r2SCAN ΔSCF on r2SCAN+rVV10 geometries run on clean (111) surface of iridium, C atom (in CH3Zn; bonded to 3 H and Zn) of reacted ZnMe2 (split into CH3Zn (on Ir) and CH3 (on Ir)), coverage 0.98 × 10¹⁴ cm⁻² (remark: not checked against measurements; other products may be lower; a charge-transfer final state, so the main line may lie higher) finished: core-level C 1s binding-energy shift (relative to C bonded to 3 H and Zn in gaseous ZnMe2, after adding the adsorbate-free surface's work function) = -1.41 eV, final-state (screening) part of the C 1s shift (relative to C bonded to 3 H and Zn in gaseous ZnMe2, after adding the adsorbate-free surface's work function) = -2.13 eV
rev-vdW-DF2//r2SCAN+rVV10 run on initially clean Ru(0001) after adsorption of 7.9 S atoms per nm², reaction H2S(g) → S(surface) + H2(g), lateral cell area of 0.76 nm² (remark: r2SCAN+rVV10 missed its lab check) finished: mean reaction energy (from zero up to this coverage) = -2.24 eV
harmonic transition-state theory on r2SCAN+rVV10//rev-vdW-DF2 run on reaction Co(acac)* → Co* + acac* on Co/Si-terminated CoSi(100), acac: acetylacetonate (remark: the same calculation in rev-vdW-DF2 missed its lab check on barriers; the energy of spin polarization is rev-vdW-DF2's; the saddle has no imaginary mode on a rigid slab; may be too high, as its change with spin is borrowed; the barrier may be too low, as DFT didn't follow the whole path; a much lower path may exist; the slab's lower magnetic state isn't used) finished: log10 of the forward rate constant in s⁻¹ (200 °C) = -4.3, log10 of the forward rate constant in s⁻¹ (300 °C) = -1.0, log10 of the forward rate constant in s⁻¹ (400 °C) = 1.4, log10 of the backward rate constant in s⁻¹ (300 °C, per site at unit coverages) = 4.1
LDA on r2SCAN+rVV10 geometries run on MFM capacitor at 0 V (ferroelectric: Pca21 Hf0.5Zr0.5O2 (001), both electrodes: Si-terminated WSi2 (001)), 8 cation planes thick, ordered alloy, tetragonal WSi2 strained to fit the film, abrupt single-domain model, polarization counted from cubic fluorite, polarized from bottom to top, with one O moved from the film's outermost layer into the electrode at the bottom interface, one per 53 Å², neutral cell (remark: not checked against measurements; an unfinished lab check has two electrodes in the wrong order) finished: energy to move that O into the electrode = 3.38 eV
r2SCAN run on Al-doped wurtzite Ga0.75Sc0.25N with Al on 50% of cation sites, fully relaxed, one Al24Sc12Ga12N48 SQS, lowest unconstrained polarization switching pathway found for 48 f.u. (remark: not checked against measurements) finished: switching barrier = 78.0 meV per formula unit
r2SCAN on HSE06 geometries run on monoclinic HfO2 (space group P2_1/c, #14), N–Al defect pair (N_{O}–Al_{Hf}), charge +3, spin 1/2, on the O site with 3 Hf at a mean 2.08 Å, about C1 symmetry, nucleus: O with 1 N at 1.30 Å and 2 Hf at 2.16 to 2.38 Å, 1.3 Å from the atom with the most spin (remark: in a test radical the isotropic part was over 25% off the all-electron value) finished: isotropic ¹⁷O hyperfine coupling a = -35.2 MHz, axial ¹⁷O hyperfine coupling b (A∥ = a + 2b) = -41.5 MHz
PBEsol run on Ruddlesden–Popper (RP) compound Ca2ZrO4, under stress-free conditions (remark: not checked against measurements) finished: energy relative to 1 perovskite CaZrO3 + 1 rock-salt CaO = 218.6 meV per formula unit
RPBE on r2SCAN geometries run on copper in place of an ruthenium atom in amorphous Ru37Ta37N26, averaged over sites (remark: not checked against measurements; a learned potential made the glass; only 1 site gave a value; sites were chosen for an easy hop of the host's atom) finished: binding energy to a neighbouring Ru vacancy (positive if they attract) = 0.20 eV, activation energy of the vacancy hop relative to Ru's own (barrier difference less binding) = -1.07 eV
PBEsol run on Pd13Tl9 (space group P-3m1), r2SCAN structure finished: ballistic conductance per area (across the (0001) plane) = 0.300 ×10¹⁵ S/m², ballistic conductance per area (across the (10-10) plane) = 0.303 ×10¹⁵ S/m², ballistic conductance per area (across the (11-20) plane) = 0.299 ×10¹⁵ S/m², ballistic conductance per area (across the (10-11) plane) = 0.307 ×10¹⁵ S/m²
r2SCAN run on Mo substituting for Si at the coincidence interface of tetragonal MoSi2(110) with β-Si3N4(0001), substituting on the most compressed Si site, one antisite atom per 0.53 nm², matched at 3:1 surface cells, rotated by 29.9°, Si3N4 strained by 3.1% and 2.8% (remark: not checked against measurements; an idealized interface, with no sites tried inside the Si3N4) finished: segregation energy from a substitutional site in bulk MoSi2 (negative if bound) = -3.35 eV
optB88-vdW//rev-vdW-DF2 run on H-transfer step from adsorbed SiHCl2 to the Ni(111) surface, SiHCl2* → SiCl2* + H* (remark: not checked against measurements) finished: reaction energy (each species adsorbed separately) = -0.61 eV
B2GP-PLYP-D3(BJ)//ωB97X-D3(BJ) run on dissociative electron attachment to gas-phase H2CN yielding H⁻ and HCN, parent molecule: methaniminyl radical (remark: not checked against measurements) finished: thermochemical threshold energy at 0 K = 0.50 eV
r2SCAN run on amorphous indium-zinc oxide (1:3 In:Zn), O atom (bonded to 4 Zn; 3.04 Å from the defect) at an O vacancy (charge +2; the missing O was bonded to 2 In and 1 Zn; nearest metals In at 2.3 Å, Zn at 2.3 Å, In at 2.7 Å, Zn at 2.8 Å and Zn at 2.9 Å) (remark: not checked against measurements; a learned potential made the glass; without the cell's charged background, about 0.2 eV higher per unit of positive charge; with the core hole its sign may differ) finished: initial-state O 1s binding-energy shift (relative to its element's mean in the defect-free film) = 0.54 eV, initial-state O 1s binding-energy shift (relative to the same atom without the defect) = 0.35 eV
binary-encounter-Bethe (BEB) theory on Hartree-Fock orbitals with an ωB97M-V threshold run on gaseous CH2ClCH2Cl, name: 1,2-dichloroethane (remark: not checked against measurements) finished: electron-impact ionization rate coefficient (Maxwellian electrons, kT = 2 eV) = 1.6e-16 m³/s, electron-impact ionization rate coefficient (Maxwellian electrons, kT = 3 eV) = 1.6e-15 m³/s, electron-impact ionization rate coefficient (Maxwellian electrons, kT = 5 eV) = 1.3e-14 m³/s, electron-impact ionization rate coefficient (Maxwellian electrons, kT = 10 eV) = 7.2e-14 m³/s
scalar-relativistic r2SCAN run on pair of neutral Sb and Hf atoms in vacuum, lowest state found, head-on (180° c.m. scattering), c.m. energies (remark: not checked against measurements; lacks spin-orbit coupling, which matters here) finished: distance of closest approach (at 1 eV) = 2.035 Å, distance of closest approach (at 3 eV) = 1.952 Å, distance of closest approach (at 10 eV) = 1.779 Å, distance of closest approach (at 30 eV) = 1.539 Å, distance of closest approach (at 100 eV) = 1.246 Å
ωB97M-V/C-PCM//B3LYP-D4 run on HF2⁻ attack on a SiH2(OH)-GeH3 cluster representing SiGe with Si–Ge bond rupture in aqueous medium, with 3 extra explicit water molecules and 1 M etchant, via an associative route (remark: this method missed its lab check) finished: Gibbs energy of the reactant complex relative to the separated reactants (25 °C) = 23.3 kJ/mol, Gibbs energy of the first transition state relative to the separated reactants (Si-F forms and 2 H transfers, 25 °C) = 51.6 kJ/mol, Gibbs energy of the first intermediate relative to the separated reactants (adduct, 25 °C) = 27.9 kJ/mol, Gibbs energy of the second transition state relative to the separated reactants (Si-Ge breaks, 25 °C) = 40.3 kJ/mol, Gibbs energy of the second intermediate relative to the separated reactants (with the bond broken and a new group on the center, 25 °C) = 23.6 kJ/mol, Gibbs energy of the third transition state relative to the separated reactants (H transfer, 25 °C) = 36.9 kJ/mol
PBEsol run on Cu (space group Fm-3m), Ti on Cu's site at the 1/2⟨110⟩ 60° dislocation, Burgers vector 1/2⟨110⟩, line along ⟨110⟩, glide plane (111), one defect per 7.6 Å of line finished: distance from Ti to its nearest atom (at the core) = 2.5 Å, Löwdin charge of Ti (at the core) = -0.08 e, distance of its best site from the core's centre = 3.5 Å, excess Voronoi volume of its best site in the clean core = 5.9 %
r2SCAN run on a-InGaZnO4, O atom (bonded to 1 Ga and 2 Zn; 3.58 Å from the defect) at interstitial H (charge +1; as a hydroxyl; nearest metals In at 2.5 Å, Ga at 2.6 Å, Ga at 2.7 Å, Zn at 2.7 Å and In at 3.0 Å) (remark: such values missed their lab check; a learned potential made the glass) finished: quadrupole coupling C_Q of ¹⁷O = 4.90 MHz, field-gradient asymmetry η = 0.31
PBEsol on r2SCAN geometries run on amorphous HfO2 between Pt(111) electrodes, model's 11 Pt atoms bonded to nine Pt and one O in the electrode in a stack (remark: atoms' shifts narrowly missed their lab check; one small model of the interface; the stack has a lower, rebuilt form) finished: mean initial-state Pt 4f binding-energy shift (relative to the mean line inside the electrode) = 0.06 eV, lowest initial-state Pt 4f binding-energy shift (relative to the mean line inside the electrode) = -0.08 eV, highest initial-state Pt 4f binding-energy shift (relative to the mean line inside the electrode) = 0.19 eV
r2SCAN-D4/SMD//B3LYP-D4 run on low-k OSG Si-C scission by F⁻(aq) with NH4⁺(aq) (cluster model Si(OSiH3)3-CH3), 3 extra explicit H2O, [preassociated etchant] = 1 M, direct route, no adduct (remark: this method missed its lab check; the change with temperature is unreliable) finished: log10 of the Eyring rate per bond in s⁻¹ (80 °C, 1 mol/L of preassociated etchant) = -13.9
r2SCAN with HSE06 band edges + a polaron self-interaction correction run on tetragonal BaTiO3 (space group P4mm), La on Ti's site (remark: the perfect host is probably unstable at 0 K; this method missed its lab check on levels) finished: zero phonon line (electron capture at charge 0) = 2.90 eV, relaxation energy (electron capture at charge 0) = 1.09 eV, mean phonon energy (electron capture at charge 0) = 56 meV, lower bound on the Huang Rhys factor (electron capture at charge 0) = 19.5, classical barrier to nonradiative capture (electron capture at charge 0) = 0.75 eV, emission width at 300 K (electron capture at charge 0) = 0.65 eV
r2SCAN+rVV10 run on α-cristobalite SiO2(101) with single silanols (one OH per surface Si) at 4.9 per nm², reaction O-HfI3* + H → O-HfI2* + HI (ligand's removal by a hydrogen atom; following O-H* + HfI4 → O-HfI3* + HI; the grafted Hf is bonded to one O and one OH of the surface), 1.63 nm² slab cell (remark: not checked against measurements) finished: adsorption energy before reaction (negative if bound) = -0.04 eV, reaction energy (from the separated reactants to the separated products) = 0.53 eV, reaction energy (from the separated reactants to the adsorbed products, before desorption) = -0.27 eV, desorption energy of the gaseous product = 0.80 eV
rev-vdW-DF2 run on the reaction CHCHCCHCH* → CHCHC* + C2H2* on Si-terminated NiSi2(111) (remark: this method missed its lab check) finished: activation barrier from the adsorbed reactant = 1.80 eV
transition-state theory on r2SCAN+rVV10 run on amorphous Al2O3 surface bearing 7.2 OH groups per nm², trimethylaluminium adsorbed on a full inhibitor layer of bis(dimethylamino)dimethylsilane (bound by SiMe2(NMe2)2 + H* → SiC4H12N* + C2H7N; 1.8 per nm²), less one molecule per cell,, cell footprint 1.11 nm², gas pressure set to 10 Pa (remark: not checked against measurements; one patch of a glass that a learned potential made; the slab has a lower form; with estimated vibrations) finished: log10 of the equilibrium fractional coverage by the intact molecule, ignoring reactions (250 °C) = 0.0
r2SCAN run on 4H-CSi, F substituting for C (F_{C}), k configuration on the C sublattice, M(q = +1) = 0 μ_B, M(q = 0) = 1 μ_B (remark: from an extrapolated curve; such barriers missed their lab check, and real ones can be far lower) finished: classical capture barrier from the configuration-coordinate curves (electron capture at charge +1) = 0.06 eV, Marcus capture barrier (electron capture at charge +1) = 0.07 eV, Marcus capture barrier (hole capture at charge 0) = 1.25 eV
r2SCAN + spin-orbit coupling run on Ca5Pd6Ge6 (space group Im-3m), r2SCAN structure finished: product ρλ of resistivity and mean free path (constant mean free path) = 21.5 ×10⁻¹⁶ Ω m²
rev-vdW-DF2//r2SCAN+rVV10 run on otherwise H-saturated Si(001)(2×1) containing rebonded SB steps, reaction SiH3Cl(g) → SiH3* + Cl* (dissociative adsorption) at the two atoms of the upper terrace's last dimer (bare Si and bare Si), 4.73 nm² slab cell (remark: not checked against measurements) finished: adsorption energy before reaction (negative if bound) = -0.31 eV, reaction energy (from the separated reactants to the product) = -2.18 eV
B2GP-PLYP-D3(BJ)//ωB97X-D3(BJ) run on gaseous iPrCpH, name: 1-isopropylcyclopentadiene finished: vertical ionization energy = 8.05 eV, adiabatic ionization energy = 7.81 eV
r2SCAN+rVV10//rev-vdW-DF2 run on SiFCH3(ads) → CH3(ads) + SiF(ads) on δ-Ni2Si(100) with Ni termination, axes b < a < c (remark: not checked against measurements) finished: reaction energy (each species adsorbed separately) = 0.45 eV
r2SCAN + dilute-defect thermodynamics run on Ni3Si (space group Pm-3m, #221), Ni monovacancy (V_{Ni}) (remark: this method missed its lab check on diffusion in compounds; uses lower magnetic states in which it wasn't relaxed) finished: effective (Arrhenius) formation energy at 300 °C (stoichiometric crystal) = 1.47 eV, effective (Arrhenius) formation energy at 300 °C (0.2 at.% excess Ni) = 1.72 eV, effective (Arrhenius) formation energy at 300 °C (0.2 at.% excess Si) = 1.22 eV
RPBE//r2SCAN+rVV10 run on AlN(0001), with NH2 on three in four of the top Al atoms and NH3 on the rest, etch step *Al + *NH2 + HI(g) → *Al-I + NH3(g) (HI turning NH2 into NH3), 1.00 nm² cell (remark: not checked against measurements; a higher saddle may lie on the way; the polar slab has an unscreened field; the saddle covers only a later part of the step; the saddle may be that of another motion) finished: activation barrier (from the start of the path) = 0.32 eV, transition-state energy (relative to the separated reactants) = 0.01 eV
r2SCAN with semicore states run on amorphous indium-gallium oxide (3:1 In:Ga), In atom (bonded to 5 O at 2.06 to 2.26 Å), pristine, quenched model 4 (remark: such values missed their lab check, which had only other elements; a learned potential made the glass) finished: quadrupole coupling C_Q of ¹¹⁵In = -201 MHz